Simulation summary

We ran DFT (r2SCAN) on In1 La1 Sn6 (P4/mmm) (remark: metallic, and in good metals electrons carry most of the heat) and found that its bulk over shear modulus is 4.00, its longitudinal sound speed is 3.14 km/s, its transverse sound speed is 1.36 km/s, its mean sound speed is 1.53 km/s, its Debye temperature is 151 K and its minimum lattice thermal conductivity is 0.36 W/(m K).

We ran r2SCAN+rVV10 on S1 Se2 (P21) and found that its bulk over shear modulus is 1.77, its longitudinal sound speed is 2.75 km/s, its transverse sound speed is 1.56 km/s, its mean sound speed is 1.74 km/s, its Debye temperature is 173 K and its minimum lattice thermal conductivity is 0.37 W/(m K).

We ran r2SCAN+rVV10 on C2H4N12 (P21/c) and found that its bulk over shear modulus is 1.86, its longitudinal sound speed is 3.88 km/s, its transverse sound speed is 2.17 km/s, its mean sound speed is 2.42 km/s, its Debye temperature is 329 K and its minimum lattice thermal conductivity is 0.96 W/(m K).

When Sc4SnCBi (Cmcm) is calculated with DFT (r2SCAN) (remark: metallic, and in good metals electrons carry most of the heat), the bulk over shear modulus is 1.69, the longitudinal sound speed is 5.01 km/s, the transverse sound speed is 2.88 km/s, the mean sound speed is 3.20 km/s, the Debye temperature is 342 K and the minimum lattice thermal conductivity is 0.77 W/(m K).

When Ba6 Cl2 O12 Pt1 Ru2 (P-3m1) is calculated with DFT (r2SCAN), the bulk over shear modulus is 2.49, the longitudinal sound speed is 4.06 km/s, the transverse sound speed is 2.08 km/s, the mean sound speed is 2.32 km/s, the Debye temperature is 258 K and the minimum lattice thermal conductivity is 0.63 W/(m K).

When As2 Au1 Ba2 Rh1 (P-6m2) is calculated with r2SCAN+rVV10 (remark: metallic, and in good metals electrons carry most of the heat), the bulk over shear modulus is 2.25, the longitudinal sound speed is 3.78 km/s, the transverse sound speed is 2.00 km/s, the mean sound speed is 2.23 km/s, the Debye temperature is 224 K and the minimum lattice thermal conductivity is 0.49 W/(m K).

We ran DFT (r2SCAN) on LaRh4In6 (I-42m) (remark: metallic, and in good metals electrons carry most of the heat) and found that its bulk over shear modulus is 3.17, its longitudinal sound speed is 4.13 km/s, its transverse sound speed is 1.95 km/s, its mean sound speed is 2.19 km/s, its Debye temperature is 234 K and its minimum lattice thermal conductivity is 0.57 W/(m K).

We ran r2SCAN+rVV10 on Cd1 I6 In4 (P4/mnc) and found that its bulk over shear modulus is 1.79, its longitudinal sound speed is 2.39 km/s, its transverse sound speed is 1.35 km/s, its mean sound speed is 1.51 km/s, its Debye temperature is 136 K and its minimum lattice thermal conductivity is 0.26 W/(m K).